Within LAK on r2SCAN geometries, crystalline InGaZnO4 (R3m) at a substitutional Se doping level of 1.4×10²¹/cm³ (Ga-site fraction 11.1%) (crystalline, Ga and Zn in distinct layers, ordered neutral dopants, lattice constants fixed at pristine r2SCAN values, dopant site symmetry m, SOC neglected) (remark: not checked against measurements; another form is close in energy, and other methods may prefer it) is found to have a shift upon doping of the lowest component of the split minority-spin CBM of -2.011 eV, a spectral weight of the lowest level of the split conduction band edge (minority spin) of 12 %, an energy shift on doping of the second-lowest component of the split conduction band minimum in the minority-spin channel of 0.385 eV and a spectral weight of the next-to-lowest minority-spin level formed by the splitting of the bottom of the conduction band of 78 %.

Within r2SCAN+rVV10, the reaction N-H* + Al2Me6 → N-Al2Me5* + CH4 (first ligand exchange) on β-Si3N4(0001) surface with 6.0 NH2/nm² and 6.0 NH/nm² (cell area 1.50 nm²) is found to have a new Al-N bond length in the product of 1.77 Å.

MoF6(ads) → MoF5(ads) + F(ads) on Mo(110) at an O precoverage of 10.7 nm⁻² (supercell area of 1.12 nm²) was studied in harmonic transition-state theory on optB88-vdW//rev-vdW-DF2 (remark: the same calculation in rev-vdW-DF2 missed its lab check on clean surfaces' barriers; the layer has a lower arrangement that the search missed; the layer rearranges into a higher form than its reference, and a lower one may exist; any barrier to entering the layer is left out), where its common logarithm of the reaction probability per surface collision from the gas phase at 300 °C, layer blocking not included equals 0.0.

Within HSE06, mercury on the titanium site in antiferrodistortive SrTiO3 (net magnetization 1 μB (q = -1), 0 μB (q = -2)) (remark: one charge is never the lowest (negative U); depends on the cell's size; may include a distortion of the host itself) is found to have an offset ΔQ of the potential energy curve minima for charge states -1 and -2 of 3.46 amu^½ Å and a ΔR_max between charge states -1 and -2 of 0.34 Å.

Within HSE06 on r2SCAN geometries, an O atom (bonded to 3 In; 3.99 Å from the defect) at an O vacancy (charge +2; the missing O was bonded to 2 In and 1 Zn; nearest metals Zn at 2.2 Å, In at 2.3 Å, In at 2.9 Å, Ga at 3.0 Å and In at 3.6 Å) in amorphous In-Ga-Zn oxide (In:Ga:Zn = 10:1:1) (remark: such values missed their lab check; a learned potential made the glass) is found to have a ¹⁷O quadrupolar coupling constant C_Q of 4.44 MHz.

Within HSE06, a gold–antimony defect pair (Au_Si–Sb_Si) in Si (charge -1, spin 1/2, about Cs symmetry, nucleus: Si with 4 Si at 2.36 to 2.37 Å, 3.8 Å from the atom with the most spin, mean of 2 alike) (remark: the isotropic part lacks core polarization) is found to have a ²⁹Si Fermi contact term of -23.6 MHz and an axial spin-dipolar term b of the ²⁹Si A-tensor (A∥ = a_iso + 2b) of -3.78 MHz.

Within r2SCAN+rVV10, a zero-bias MIM junction of FE Hf0.5Zr0.5O2(001) (Pca2_1) with Pd(110) on both sides (film 8 cation planes thick, ordered alloying, fcc Pd at the film's in-plane lattice constant, sharp monodomain, cubic fluorite reference for P, at the film–Pd interface P points away from) (remark: not checked against measurements; an electrode reconstructed) is found to have a film–electrode spacing, measured from the outermost cations to the first electrode plane of 2.99 Å, a buckling of the first electrode layer of 0.69 Å, a σ_Bader (electrode half next to the interface) of 1.43 e/nm², an average Bader charge per O atom in the film's outermost O layer of -1.14 e and a maximum protrusion of film oxygen beyond the film's outermost cations of 1.34 Å.

As on O's site in α-Al2O3 in R-3c (net spin 1 μB at charge +2 and 0 μB at charge +1) was studied in HSE06 (remark: one charge is never the lowest (negative U); such energies were too low in their lab check), where its vertical transition energy for radiative electron capture, initial charge state +2 equals 3.63 eV, its vertical photoionisation energy for electron release from charge state +1 equals 6.44 eV, its E_em^vert (h⁺ capture, initial q = +1) equals 1.67 eV and its optical ionization energy (vertical) for hole detrapping from charge +2 equals 4.48 eV.

InAs (space group F-43m) doped with 2.8×10²⁰ cm⁻³ Ga occupying 1.56% of the In sublattice (ordered neutral dopants, r2SCAN+rVV10 lattice parameters of the pristine host, spin-orbit coupling neglected) was studied in r2SCAN (remark: the same calculation in HSE06 missed its lab check), where its calculated doping-induced band gap change between the host-like band edges equals -0.014 eV.

Within r2SCAN+rVV10 on r2SCAN geometries, cleavage through a sheet of Mo on Ta sites in the (10-10) plane of TaN in P-6m2 (WC-type structure, 2.95 Mo per nm² or 1 per 4 primitive cells of the plane, neutral cell, cut between atomic planes 1.70 Å apart, with N outermost on one side and Ta on the other) (remark: not checked against measurements; r2SCAN probably overstates the clean faces' magnetism) is found to have a change in the work of rigid separation from the pure host value, per molybdenum atom of -1.44 eV, a σ_max of the rigid traction–separation curve (estimated at the r²SCAN peak position) of 60.2 GPa and a relative change in peak traction compared with the pure crystal, estimated at the r2SCAN peak opening of -7.3 %.

A magnesium–vacancy defect pair (Mg_In–V_In) in bixbyite In2O3 (6-fold O-coordinated In site (mean distance 2.18 Å) and 6-fold O-coordinated In site (mean distance 2.19 Å), total magnetic moment 3 μB for q = +1 and 2 μB for q = 0) was studied in HSE06 (remark: the same atoms are lower as another defect; the host also self-traps holes; such energies were too low in their lab check), where its optical ionization energy (vertical) for hole detrapping from charge +1 equals 1.81 eV.

near-interfacial nitrogen vacancy in the Al2SiO5/GaN(0001) system (3.5 Å into the GaN from interface 2 (N-face (000-1) GaN against Al2SiO5), site bonded to 4 Ga) was studied in HSE06 (remark: one site in one model; a metastable level; not converged with the cell's size; an unsure charge correction; this method missed its lab check; includes rebonding), where its position of the vertical +3 → +2 level above the top of the valence band of GaN equals 2.31 eV, its E_relax after vertical transition (+3 → +2) equals 0.90 eV, its position of the vertical +2 → +3 level above the top of the valence band of GaN equals 0.18 eV, its E_relax after vertical transition (+2 → +3) equals 1.23 eV and its total mass-weighted displacement, +3/+2 equals 6.5 amu^½ Å.

Within harmonic transition-state theory on optB88-vdW//rev-vdW-DF2, the splitting of surface-bound N2H4 into surface-bound NH2NH and H on the rhodium (111) surface already carrying 1.9 ethylcyclopentadienyl ligands per square nanometer (supercell area of 1.57 nm²) (remark: the same calculation in rev-vdW-DF2 missed its lab check on clean surfaces' barriers) is found to have a lg(k_fwd/s⁻¹) at 200 °C of 4.7, a lg(k_fwd/s⁻¹) at 300 °C of 6.0, a lg(k_fwd/s⁻¹) at 400 °C of 6.9 and a common logarithm of the rate constant of the back reaction in s⁻¹ per site, at 300 °C and unit coverages of 4.6.

Within binary-encounter-Bethe (BEB) theory on G0W0 levels//ωB97X-D3(BJ), gaseous Rh(MeCp)(C2H4)2 (name: bis(ethylene)(methylcyclopentadienyl)rhodium) (remark: not checked against measurements) is found to have a Maxwellian-averaged ionization rate coefficient at an electron temperature of 2 eV of 2e-15 m³/s, a Maxwellian-averaged ionization rate coefficient at an electron temperature of 3 eV of 1.2e-14 m³/s, a Maxwellian-averaged ionization rate coefficient at an electron temperature of 5 eV of 6e-14 m³/s and a Maxwellian-averaged ionization rate coefficient at an electron temperature of 10 eV of 2.7e-13 m³/s.

Within r2SCAN on HSE06 geometries, a chlorine–lithium defect pair (Cl_O–Li_Ga) in beta-Ga2O3 in C2/m, no. 12 (charge +1, spin 1, on the Ga site with 4 O at a mean 1.84 Å and the O site with 3 Ga at a mean 1.91 Å, about Cs symmetry, nucleus: O with 3 Ga at 1.86 to 2.04 Å, 2.4 Å from the atom with the most spin, mean of 2 alike) is found to have an eQV_zz/h at the ¹⁷O nucleus of 1.81 MHz and a N↑ − N↓ in the atom's Voronoi cell of 0.208 electrons.

Within LAK on r2SCAN geometries, a Zn atom (bonded to 4 O at 1.95 to 2.00 Å) in non-crystalline Ga-Zn oxide of metal composition Ga:Zn = 5:1 (quenched, defect-free, sample ID 8) (remark: such values missed their lab check; a learned potential made the glass) is found to have a zinc-67 quadrupolar coupling C_Q of 13.9 MHz.